Simulation summary

We ran WC on rhombohedral ZnPbS2 (space group R-3m) and found that its ΔH_f is -0.66 eV per atom.

When hexagonal InP (indium phosphide) (space group P-6m2) is calculated with GGA-PBE, the calculated density is 5.469 g/cm3, the mean distance to the closest neighbouring atom is 2.812 Å, the unit cell dimension a is 3.865 Å, the c-axis length is 3.422 Å and the shortest In–X distance (X any atom) is 2.812 Å. In the lab, InP (F-43m) shows a density of 4.79 g/cm³ (300 K).

We ran PET-OMat-S (machine-learned potential) on tetragonal Sc2YN3 (space group I4/mmm) and found that its elastic constant C44 is 138.7 GPa.

When hexagonal SrHCl (strontium hydride chloride) (space group P6_3/mmc) is calculated with PET-OMAD-S (machine-learned potential), the ΔH_f is -1.58 eV per atom.

When rhombohedral Cu6Zn (space group R-3m) (+1.5% biaxial strain parallel to (0001)) is calculated with GGA-PBEsol, the ε_⊥ (normal to the (0001) plane) is -1.020 %.

When cubic AuInCr4S8 (space group F-43m) (ferromagnetic (001) planes stacked antiferromagnetically) is calculated with PBE+rVV10L, the maximum site-projected spin moment is 2.736 μB.

When tetragonal YGaN2 (space group P4/mmm) is calculated with r²SCAN, the mean atomic volume is 12.6 Å³ per atom.

When calcite-type chromium borate (ferromagnetic (0001) planes stacked antiferromagnetically) is calculated with PW91, the maximum site-projected spin moment is 2.745 μB.

When indium antimonide-I (uniaxial strain ε = -0.5% along [001]) is calculated with GGA-PBE, the calculated density is 5.385 g/cm3, the mean distance to the closest neighbouring atom is 2.872 Å, the shortest bond length from In to its first coordination sphere is 2.872 Å, the maximum distance from In to its first-shell neighbors is 2.872 Å and the mean ε_trans is 0.181 %. As measured, unstrained InSb (F-43m) has a density of 5.775 g/cm³ (298 K).

When CsGeI3 (space group R3m) is calculated with GGA-PBEsol, the calculated band gap is 0.71 eV. When it is measured, the band gap is 1.6 eV.

When Cs2FBr (space group P4/mmm) is calculated with GGA-PBE (remark: without LO-TO splitting), the maximum zone-center phonon frequency (no LO-TO splitting) is 132 1/cm.

When orthorhombic Cs4Si3S3 (space group Fmm2) is calculated with GGA-PBEsol, the ΔH_f is -0.55 eV per atom.